chalcopyrite AgAlSe2 (space group No. 122) by DFT-PBEsol (remark: without LO-TO splitting) -> top zone-centre optical mode 353 1/cm